- monoclinic Hg₂Mg₃ZnS₄Se₂ in Pm, monoclinic: rev-vdW-DF2+U (remark: doubtful: it includes the strain energy of another functional's geometry) mixing energy relative to HgZn₂S₂Se and HgMg₂S₂Se in the R3m structure 5.620 meV per atom